MgS (space group R3m) | DFT-r2SCAN | largest longitudinal e 0.47 C/m² | largest longitudinal d 8.1 pC/N | largest shear d 12.0 pC/N | size of hydrostatic d 0.4 pC/N | largest longitudinal g 130 mV m/N | largest thickness coupling k2 3.9 %
BaZn(SeO4)2 (space group R-3) | DFT-r2SCAN | rms displacement along one axis at 298 K (Ba) 0.108 Å | rms displacement along one axis at 298 K (Zn) 0.094 Å | rms displacement along one axis at 298 K (Se) 0.083 Å | rms displacement along one axis at 298 K (O) 0.110 Å
CuAlTeS (space group I212121) | DFT-r2SCAN | rms displacement at 298 K (Cu, a) 0.139 Å | rms displacement at 298 K (Cu, b) 0.133 Å | rms displacement at 298 K (Cu, c) 0.127 Å | rms displacement at 298 K (Al, a) 0.097 Å | rms displacement at 298 K (Al, b) 0.103 Å | rms displacement at 298 K (Al, c) 0.097 Å
Sr2P2S6 (space group P21/c) | DFT-r2SCAN | isochoric specific heat at 298 K 0.500 J/(g K)